DFT results

BiKMg2RbSb [#39]; r²SCAN; cell volume per atom: 34.0 Å^3/atom
GeSi5 [P-3m1], +2% uniaxial strain along [0001]; HSE06@PBE; calculated Eg (direct): 1.818 eV